| Crystal | Case | Theory | Remark | Shortest O-Ga bond distance [Å] | d_max(O–Ga) [Å] | O–Ti(ads) bond length [Å] |
|---|---|---|---|---|---|---|
| hydroxylated (010) surface of β-Ga₂O₃ with OH densities of 5.8 nm⁻² (terminal) and 5.8 nm⁻² (bridging) | surface O atom (bonded to 2 Ga, and to Ti of the adsorbate; 1.8 Å below the adsorbate-free surface's top heavy atom) beside the adsorbed product of the step O-H* + TiCl4 → O-TiCl3* + HCl, adsorbed at an areal density of 0.73/nm² | r2SCAN+rVV10 | the product may have lower forms | 1.86 | 1.97 | 1.88 |